## HCl adsorbed on dried amorphous SiO2, with strained, exposed Si and 1.4 free OH per nm², coverage 0.69 per nm², intact
RPA@PBEsol//r²SCAN+rVV10 results
remark: not checked against measurements; one small patch, and a learned potential made the glass; the surface is metastable, as it has a lower form
adsorption energy (negative if bound): -0.28 eV